Within r2SCAN meta-GGA, FeCaSrBeO6 in F-43m is found to have a ΔEf of -1.49 eV per atom. Within vdW-DF-C09, Hg2Cd5Te7 in R3m (remark: doubtful: it includes the strain energy of another functional's geometry) is found to have a ΔEf of -0.23 eV per atom. Ba3Mo2O9 in R-3m was studied in vdW-DF-cx, where its ΔEf equals -2.95 eV per atom. ZrCu2Si in P63/mmc was studied in HSE06 hybrid DFT (remark: doubtful: it includes the strain energy of another functional's geometry), where its ΔEf equals -0.39 eV per atom. Within DFT (PBEsol), GaInPt4Y2 in P-3m1 is found to have a ΔEf of -0.99 eV per atom. Ga2InY2P5 in I4mm was studied in r2SCAN meta-GGA, where its ΔEf equals -0.68 eV per atom. Within mBEEF, MoCr4N3 in P63/mmc is found to have a ΔEf of -0.37 eV per atom. Within rev-vdW-DF2, V2ZrSe6 in P-31m is found to have a ΔEf of -0.88 eV per atom.